Crystal & Case & Functional & Surface energy σ [J m⁻²] \\
\hline
δ-TiN (110) & 10.4 Å thick & revPBE & 2.61 \\